Computed values

compound  case  method  remark  result
gaseous AlCl2(dmp)  name: dichloro(3-dimethylaminopropyl)aluminium  r2SCAN-D4//ωB97X-D3(BJ)  not checked against measurements; the ion is at best metastable; a dipole-bound anion wouldn't show in this basis  adiabatic electron affinity -0.40 eV
gaseous SOF2  name: thionyl fluoride  CCSD(T)//ωB97X-D3(BJ)  -  adiabatic electron affinity 1.05 eV
gaseous Ni(CO)3(NH3)  name: amminetricarbonylnickel  PBE0-D3(BJ)//ωB97X-D3(BJ)  not checked against measurements  adiabatic electron affinity (the anion is in loosely held pieces) 0.82 eV; anion vertical detachment energy (the anion is in loosely held pieces) 1.48 eV
gaseous 2-C4F8  name: (E)-octafluoro-2-butene  PBE0-D3(BJ)//ωB97X-D3(BJ)  this method's mean absolute error is over its lab check's limit; the ion is twisted about the double bond  adiabatic electron affinity 0.90 eV
gaseous HfCp2Me  name: bis(cyclopentadienyl)(methyl)hafnium  r2SCAN-D4//ωB97X-D3(BJ)  not checked against measurements; more diffuse functions might bind the anion more  adiabatic electron affinity 0.16 eV; anion vertical detachment energy 0.20 eV
gaseous InMe3(SMe2)  name: (dimethyl sulfide)trimethylindium  B2GP-PLYP-D3(BJ)//ωB97X-D3(BJ)  not checked against measurements; the ion is at best metastable; a dipole-bound anion wouldn't show in this basis  adiabatic electron affinity (the anion is in loosely held pieces) -0.17 eV
gaseous TiClBr  name: bromochlorotitanium  r2SCAN-D4//ωB97X-D3(BJ)  not checked against measurements; a ground state's spin is unsure; the ion may have a lower form  adiabatic electron affinity 1.45 eV; anion vertical detachment energy 1.69 eV
gaseous MoCpF  name: (cyclopentadienyl)fluoromolybdenum  B2GP-PLYP-D3(BJ)//ωB97X-D3(BJ)  not checked against measurements; spin-contaminated  adiabatic electron affinity 0.61 eV; anion vertical detachment energy 0.61 eV
gaseous ZrCpCl  name: chloro(cyclopentadienyl)zirconium  r2SCAN-D4//ωB97X-D3(BJ)  not checked against measurements; a ground state's spin is unsure  adiabatic electron affinity 0.90 eV; anion vertical detachment energy 0.94 eV
gaseous CH2NHMe  name: methylaminomethyl radical  CCSD(T)//ωB97X-D3(BJ)  more diffuse functions might bind the anion more; the ion is at best metastable  adiabatic electron affinity -0.41 eV
gaseous Fe(C4H6)(CO)3  name: (butadiene)tricarbonyliron  r2SCAN-D4//ωB97X-D3(BJ)  not checked against measurements; the double hybrid and the other functionals disagree  adiabatic electron affinity (the anion is rearranged) 1.05 eV; anion vertical detachment energy (the anion is rearranged) 2.80 eV
gaseous AcOEt  name: ethyl acetate  ωB97M-V//ωB97X-D3(BJ)  not checked against measurements; the ion is at best metastable  adiabatic electron affinity (the anion is in loosely held pieces) -0.35 eV
gaseous AlCl(NH3)  name: amminechloroaluminium  ωB97M-V//ωB97X-D3(BJ)  not checked against measurements; the ion is at best metastable; a dipole-bound anion wouldn't show in this basis  adiabatic electron affinity (the anion is in loosely held pieces) -0.22 eV
gaseous WH2F3  name: trifluorodihydridotungsten  CCSD(T)//ωB97X-D3(BJ)  not checked against measurements; a ground state's spin is unsure  adiabatic electron affinity 2.27 eV; anion vertical detachment energy 2.55 eV
gaseous Ir(O2CH)2  name: bis(formato)iridium  PBE0-D3(BJ)//ωB97X-D3(BJ)  not checked against measurements; a ground state's spin is unsure  adiabatic electron affinity 1.42 eV; anion vertical detachment energy 1.57 eV
gaseous CoH(CO)  name: carbonylhydridocobalt  r2SCAN-D4//ωB97X-D3(BJ)  not checked against measurements; the double hybrid and the other functionals disagree  adiabatic electron affinity 1.37 eV; anion vertical detachment energy 1.48 eV
gaseous RhF2Cl  name: chlorodifluororhodium  ωB97M-V//ωB97X-D3(BJ)  not checked against measurements; a ground state's spin is unsure  adiabatic electron affinity 3.85 eV; anion vertical detachment energy 4.14 eV
gaseous ZrH2Cl  name: chlorodihydridozirconium  B2GP-PLYP-D3(BJ)//ωB97X-D3(BJ)  not checked against measurements; a structure keeps a stray imaginary mode; a ground state's spin is unsure  adiabatic electron affinity 0.97 eV
gaseous Fe(CO)4(CNMe)  name: tetracarbonyl(methyl isocyanide)iron  B2GP-PLYP-D3(BJ)//ωB97X-D3(BJ)  not checked against measurements; the double hybrid and the other functionals disagree; spin-contaminated  adiabatic electron affinity (the anion is in loosely held pieces) -1.12 eV
gaseous GaH2(NiPr2)  name: (diisopropylamido)dihydridogallium  PBE0-D3(BJ)//ωB97X-D3(BJ)  not checked against measurements; the ion is at best metastable  adiabatic electron affinity 0.03 eV; anion vertical detachment energy 0.74 eV
gaseous allyl  name: allyl radical  PBE0-D3(BJ)//ωB97X-D3(BJ)  this method's mean absolute error is over its lab check's limit  adiabatic electron affinity 0.40 eV
gaseous AsH2(OH)  name: hydroxyarsine  B2GP-PLYP-D3(BJ)//ωB97X-D3(BJ)  not checked against measurements; more diffuse functions might bind the anion more; the ion is at best metastable  adiabatic electron affinity -0.42 eV; anion vertical detachment energy 0.16 eV
gaseous TiCl(NMe2)  name: chloro(dimethylamido)titanium  ωB97M-V//ωB97X-D3(BJ)  not checked against measurements; a ground state's spin is unsure  adiabatic electron affinity 0.79 eV; anion vertical detachment energy 0.82 eV
gaseous BHFCl  name: chlorofluoroborane  B2GP-PLYP-D3(BJ)//ωB97X-D3(BJ)  not checked against measurements; the ion is at best metastable  adiabatic electron affinity -0.32 eV; anion vertical detachment energy 0.86 eV